We ran r²SCAN on Zr3Rh (Pm-3n) and found that its formation energy is -0.34 eV/atom.
When NbSiC2 (R3m) is calculated with HSE06, the density of states within about 0.2 eV of the Fermi level is 0.337 states/eV per atom and the mean Fermi velocity is 4.230 10⁵ m/s.